DFT results

short-circuited SrRuO3/BaTiO3/SrRuO3 (001) capacitor with a tetragonal P4mm film and RuO2-terminated electrodes, 17 cation planes thick, ending in BaO, cubic perovskite SrRuO3 strained to fit the film, abrupt single-domain model, with Ca in place of all the outermost cations at its top interface, polarized toward the top interface, planes counted from the interface that the polarization points away from
functional: r2SCAN+rVV10
remark: not checked against measurements
Bader charge averaged over the cations in cation plane 1: 1.57 e
Bader charge averaged over the cations in cation plane 2: 2.29 e
Bader charge averaged over the cations in cation plane 3: 1.56 e
Bader charge averaged over the cations in cation plane 4: 2.30 e
Bader charge averaged over the cations in cation plane 5: 1.56 e
Bader charge averaged over the cations in cation plane 6: 2.30 e